Computed values

1. substrate-free GeO₂ film (tetragonal rutile, P42/mnm) with (001) orientation and 10 layers of cations, 2×2 supercell, 4 H₂O adsorbed on each surface per 78 Å² cell: r2SCAN+rVV10 (remark: not checked against measurements) effective coordination number in cation layer 1 (counted from the surface, mean of both faces) 4.8, effective coordination number in cation layer 2 (counted from the surface, mean of both faces) 5.9, effective coordination number in cation layer 3 (counted from the surface, mean of both faces) 6.0, effective coordination number in cation layer 4 (counted from the surface, mean of both faces) 6.0, effective coordination number in cation layer 5 (counted from the surface, mean of both faces) 6.0
2. substrate-free (2̄01) film of beta-Ga₂O₃ (C2/m) made up of 6 cationic layers, 2 excess O per face, as peroxide, per 45 Å² cell, 2×1 supercell, hkl referred to 12.2 × 3.0 × 5.8 Å: r2SCAN+rVV10 (remark: not checked against measurements) effective coordination number in cation layer 1 (counted from the surface, mean of both faces) 4.6, effective coordination number in cation layer 2 (counted from the surface, mean of both faces) 4.4, effective coordination number in cation layer 3 (counted from the surface, mean of both faces) 4.9
3. slab model of the cubic ZrO₂ (111) surface (Fm-3m, free-standing, 5 cation layers), 2 × (O → NH) per face per cell, cell area 45 Å²: r2SCAN+rVV10 (remark: not checked against measurements; the film left that phase as it relaxed, and what it became depends on the search) effective coordination number in cation layer 1 (counted from the surface, mean of both faces) 6.3, effective coordination number in cation layer 2 (counted from the surface, mean of both faces) 7.1, effective coordination number in cation layer 3 (counted from the surface, mean of both faces) 7.0